crystal	space group	observed	method	theoretical bandgap [eV]
chalcopyrite InGaP2	I-42d	InGaP2 (phase not stated): band gap = 1.83 eV (p-type)	DFT-r2SCAN	1.60
B2AsP	P-4m2, #115	-	DFT-HSE06	1.79
(NH4)6Tl3Mg8RuF27	R-3, #148	-	DFT-HSE06	4.24
Cs4Mo4(NSO3)(SO4)7	P1, #1	-	r2SCAN+U	1.48
BaSi3O7	P2_1, #4	-	DFT-HSE06	6.66
orthorhombic Cu2GeSe3	-	band gap = 0.78 eV (direct)	DFT-HSE06	0.15
HfZr2V2MnGe3	Pmmn, #59	-	DFT-r2SCAN	0.00
KLiO	Pnma, #62	-	DFT-HSE06	4.12